Computed values

r2SCAN+rVV10 predicts that a free-standing Hf₀.₅Zr₀.₅O₂ slab (parent phase: antipolar orthorhombic Pbca, orientation: (211), cation layers: 5) (indexing cell 10.0 × 5.2 × 5.1 Å, alternate-plane Hf/Zr order, substitution per face: 4 NH for O per 90 Å²) (remark: not checked against measurements; sensitive to the arrangement of H) has a cation layer 1–2 spacing (numbering from the higher-E_vac side) of 2.934 Å, a cation layer 2–3 spacing (numbering from the higher-E_vac side) of 2.950 Å, a cation layer 3–4 spacing (numbering from the higher-E_vac side) of 2.950 Å and a cation layer 4–5 spacing (numbering from the higher-E_vac side) of 2.937 Å.